At the rev-vdW-DF2 level, CH₃CH₂I on Rh(111) with 5.0 preadsorbed I atoms per nm² (surface cell area 1.01 nm²) (remark: this method missed its lab check on clean surfaces) shows a binding energy to the surface (negative if bound) of -0.56 eV and a ΔΔE_ads vs. clean surface (positive = weaker binding) of 0.77 eV.

According to LAK on r2SCAN geometries, a Zn atom (neighbours O at 1.89, 1.94 and 2.07 Å; H at 1.66 Å; nearest metal Zn at 2.73 Å; 1.66 Å from the defect) at an O vacancy holding one H (charge +1; as H on metal; the missing O was bonded to 4 Zn; nearest metals Zn at 1.9 Å, Zn at 2.0 Å, Zn at 2.0 Å, Zn at 2.4 Å and Zn at 3.1 Å) in Ga-Zn-O in the amorphous phase (Ga:Zn at. ratio 1:5) (remark: such values missed their lab check; a learned potential made the glass) has a C_Q(⁶⁷Zn) of 22.1 MHz and an EFG asymmetry parameter η of 0.82.

At the rev-vdW-DF2 level, an ordered monolayer of the alcohol C10H5F17O (R-OH → RO* + H*, R = 1H,1H,2H,2H-perfluorodecyl, H* on a surface anion) on adsorbate-free wurtzite-structure ZnO(101̄0) (remark: not checked against measurements; a small difference, which magnifies errors; at one density or more, protons moved, so the layer isn't quite the equation's product) shows a differential reaction energy per molecule from 1.99 to 2.39 molecules/nm² (negative = favorable) of -1.5 eV and a differential reaction energy per molecule from 2.39 to 2.98 molecules/nm² (negative = favorable) of -2.0 eV.

At the ωB97M-V//r2SCAN+rVV10 level, the reaction O-Co(iPr-amd)* + NH3 → O-Co(NH2)* + HiPr-amd (co-reactant's ligand exchange; following O-H* + Co(iPr-amd)2 → O-Co(iPr-amd)* + HiPr-amd; the grafted Co is bonded to one O and one OH of the surface; iPr-amd = N,N'-diisopropylacetamidinato) on silanol-terminated SiO₂(101) in the α-cristobalite structure, α_OH = 4.9 OH/nm² (single silanols only) (1.63 nm² surface cell) (remark: r2SCAN+rVV10 missed its lab check on barriers; a barrierless path may exist; the reference surface isn't in its lowest form; the reference surface relaxed to a lower form) shows an activation energy from the adsorbed state of 0.79 eV, a transition state energy with respect to the isolated reactants of -0.14 eV, an E_a,rev (from adsorbed products) of 0.35 eV and an overall barrier height, largest energy difference between any state and a later, higher one, counting desorption of 2.18 eV.

According to harmonic transition-state theory on rev-vdW-DF2, the reaction HMe-amd* → Me-amd* + H* on Al-terminated NiAl(100) (HMe-amd: N,N'-dimethylacetamidine, Me-amd: N,N'-dimethylacetamidinate) (remark: this method missed its lab check on barriers) has a log10 of the forward rate constant in s⁻¹ at 200 °C of 4.4, a log10 of the forward rate constant in s⁻¹ at 300 °C of 6.0, a log10 of the forward rate constant in s⁻¹ at 400 °C of 7.2, a log10 of the site-normalized backward rate constant in s⁻¹ at unit coverages, 300 °C of 1.6 and a log10 of the probability of reaction per surface impingement from the gas at 300 °C of 0.0.

According to r2SCAN+rVV10, the band of the rock of CH2 bonded to C and N (mixed with the rock of CH3 bonded to C; the lower in wavenumber of 2 such; one mode per cell) at the reacting site before the step N-Hf(NH2)(NEtMe)2* + NH3 → N-Hf(NH2)2(NEtMe)* + HNEtMe (earlier: Hf(NEtMe)4 binds at N-H and loses NEtMe as HNEtMe, then NH3 replaces the grafted group's NEtMe with NH2, releasing HNEtMe) on (0001) surface of β-Si₃N₄ bearing 6.0 NH₂ and 6.0 NH per square nanometer (cell area 1.5 nm²) (remark: not checked against measurements) has a surface-normal component of the infrared intensity per cell of 0.4 km/mol.

At the r²SCAN level, Si at the Σ3 (111)[1-10] symmetric tilt grain boundary in bcc Ta (substituting on the most compressed Ta site, one solute atom per 0.76 nm²) (remark: this method missed its lab check) shows a segregation energy ΔE_seg from a bulk Ta substitutional site (negative if bound) of -1.71 eV.

According to LDA, non-polar orthorhombic (Pbcn) HfO2 with Al on 6.25% of the cation sites and W on 3.12% of the cation sites (stress-free, one quasi-random Hf29Al2WO64 cell) (remark: not checked against measurements) has an energy relative to the polar o-phase (Pca2_1) of 78.8 meV per formula unit.